Simulation summary

Compound; System; Functional; Remark; Mean length of the stretching bonds [Å]
alpha-cristobalite SiO₂ (101) surface carrying 4.9 × 10¹⁴ single silanols/cm²; "band of the C-C stretch of CH2 bonded to two C (mixed with the bend of CH bonded to two C and Ir; rock of CH2 bonded to two C; the 3rd highest in wavenumber of 4 such; one mode per cell) at the reacting site after the step O-H* + Ir(EtCp)(cod) → O-Ir(cod)* + EtCpH (cod = 1,5-cyclooctadiene), supercell cross-section 1.6 nm²"; GGA-PBEsol; "another conformer than in r2SCAN+rVV10; the product may have lower forms"; 1.525